Calculated properties

Crystal; Case; Functional; Remark; Log10 of the defect's diffusivity in cm²/s (charge +1, at 100 °C); Log10 of the defect's diffusivity in cm²/s (charge +1, at 200 °C); Log10 of the defect's diffusivity in cm²/s (charge +1, at 300 °C); Log10 of the defect's diffusivity in cm²/s (charge +1, at 400 °C)
hydrogen interstitial (H_i) in low-density amorphous InGaZnO4, density 5.53 g/cc; averaged over samples; HISS + transition-state theory with r2SCAN prefactors; "a learned potential made the glass; the activation energy is too high, to judge by measurements"; -20.4; -16.4; -13.8; -11.9